First-principles data

Crystal & Case & Method & Remark & Result \\
\hline
(101)-oriented alpha-cristobalite SiO$_{2}$ with 4.9 Q3 Si-OH surface sites per nm² & band of the C-C stretch of CH bonded to two C and Ru (mixed with the bend of CH bonded to two C and Ru; scissor of CH2 bonded to two C; the higher in wavenumber of 2 such; one mode per cell) at the reacting site after the step Ru(chd)(CO)3 → Ru(chd)(CO)2* + CO (chd = 1,3-cyclohexadiene), 1.6 nm² cell & rev-vdW-DF2 & such values missed their lab check in r2SCAN+rVV10; the product may have lower forms & harm. freq. 1430 cm-1 \\
(0001)-oriented β-Si$_{3}$N$_{4}$ with 6.0 NH$_{2}$ and 6.0 NH surface species per nm² & band of the wag of NH2 bonded to Hf and Si (mixed with the twist of NH2 bonded to Hf and Si; the highest in wavenumber of 4 such; one mode per cell) at the reacting site after the step N-H* + HfI4 → N-HfI3* + HI, 1.5 nm² cell & rev-vdW-DF2 & such values missed their lab check in r2SCAN+rVV10; the product may have lower forms & harm. freq. 1050 cm-1 \\
hydroxylated monoclinic HfO2(-111), with 2.3 terminal OH and 2.3 bridging OH per nm² & band of the torsion of OH bonded to Hf (mixed with the motion of the slab's own bonds; one mode per cell) at the reacting site before the step O-H* + TiCl4 → O-TiCl3* + HCl, 1.3 nm² cell & rev-vdW-DF2 & such values missed their lab check in r2SCAN+rVV10; less sure, as it couples to atoms that were held & harm. freq. 544 cm-1 \\
Ru(0001) with no preadsorbed species & band of the skeletal bend at C bonded to O and W (mixed with the skeletal bend at W bonded to five C and four Ru; the higher in wavenumber of 2 such; 5 modes per cell) at the reacting site before the step W(CO)5* → W(CO)4* + CO* (earlier: W(CO)6 dissociates at its bond to CO), 1.0 nm² cell & rev-vdW-DF2 & such values missed their lab check in r2SCAN+rVV10 & intensity-weighted average harmonic wavenumber 490 cm-1 \\
amorphous InGaZnO$_{4}$ surface carrying 6.9 × 10¹⁴ OH/cm² & band of the bend of OH bonded to Ga (the higher in wavenumber of 2 such; one mode per cell) at the reacting site before the step O-ZrCl3* + H2O → O-ZrCl2(OH)* + HCl (earlier: ZrCl4 binds at O-H and loses Cl as HCl), 1.2 nm² cell & rev-vdW-DF2 & such values missed their lab check in r2SCAN+rVV10; one small patch, and a learned potential made the glass; other bonds also changed, which the equation doesn't show & harm. freq. 994 cm-1 \\
otherwise H-covered Si(110) & loss peak (mostly the Si-H stretch of SiH bonded to three Si) in the infrared difference spectrum (after less before, reacting groups only, field normal to the surface, 20 cm-1 line width) of the step Cl* + H* → HCl(g) (at two top atoms that face each other across a trough (Ge-Cl and Ge-H)), 1.3 nm² cell & r2SCAN+rVV10 & the product may have lower forms & harm. freq. 2180 cm-1 \\
Rh(111) with no preadsorbed species & band of the antisymmetric C-H stretch of CH3 bonded to N (2 modes per cell) at the reacting site before the step NMe2* + H* → HNMe2 (earlier: HNMe2 dissociates at a bond to H), 1.0 nm² cell & r2SCAN+rVV10 & such values missed their lab check in r2SCAN+rVV10 & intensity-weighted average harmonic wavenumber 3047 cm-1; anharmonic wavenumber estimated from a Morse potential 2899 cm-1; harmonic frequency with H replaced by D 2259 cm-1 \\